scandium aluminum nitride (Sc3Al2N5) (C2/m, No. 12), (100) face, 8.8 Å film | DFT (PBE) | electron affinity: 4.75 eV
GaAl2P3 (Imm2), (010) surface, 5.8 Å film | DFT (PBEsol) | electron affinity: 5.07 eV
Sc2Ge2S5 (P-3m1, No. 164), two-dimensional crystal, 1 layer | DFT (LDA) | electron affinity: 5.30 eV
calcium silicide (Ca2Si) (Fm-3m, No. 225), (111) face, 4.1 Å film | HSE06@PBE | electron affinity: 1.96 eV